W3Lu2O12 in Ia-3d by r²SCAN → density 5.82 g/cm³, cohesive energy 6.71 eV/atom
Au2Ag8Te5Br30 in P-1 by r²SCAN → density 4.93 g/cm³, energy above competing phases 20 meV/atom, cohesive energy 2.19 eV/atom
BaCa7Ta16O48 in Cm, no spin by r2SCANh → density 7.21 g/cm³
TlHg5K9Te5 in P1 by r2SCAN+rVV10 → density 5.24 g/cm³, energy above competing phases 35 meV/atom, cohesive energy 2.16 eV/atom